{"compound": "tetragonal MnFeF₆", "space_group": "P-42₁m", "method": "r²SCAN+U", "spin polarisation of a current along its best direction [%]": 0.0, "largest altermagnetic splitting [eV]": 0.00, "mean altermagnetic splitting [eV]": 0.000, "lead of the best altermagnetic order over the best other [meV per magnetic atom]": -20.0}
{"compound": "monoclinic Li₄VI₆F", "space_group": "Cm", "method": "r²SCAN+U+rVV10", "spin polarisation of a current along its best direction [%]": 0.0, "largest altermagnetic splitting [eV]": 0.00, "mean altermagnetic splitting [eV]": 0.000}
{"compound": "monoclinic Sr₂InRuO₆", "space_group": "P2₁/c", "method": "r2SCAN meta-GGA", "spin polarisation of a current along its best direction [%]": 0.0, "largest altermagnetic splitting [eV]": 0.00, "mean altermagnetic splitting [eV]": 0.000, "lead of the best altermagnetic order over the best other [meV per magnetic atom]": -1.5}
{"compound": "VOBr2", "space_group": "Ama2", "method": "r²SCAN+U", "spin polarisation of a current along its best direction [%]": 0.0, "largest altermagnetic splitting [eV]": 0.00, "mean altermagnetic splitting [eV]": 0.000, "lead of the best altermagnetic order over the best other [meV per magnetic atom]": -0.2}
{"compound": "orthorhombic Li₂MnCl₄", "space_group": "Imma", "method": "r²SCAN+U", "spin polarisation of a current along its best direction [%]": 0.0, "largest altermagnetic splitting [eV]": 0.00, "mean altermagnetic splitting [eV]": 0.000, "lead of the best altermagnetic order over the best other [meV per magnetic atom]": -1.5}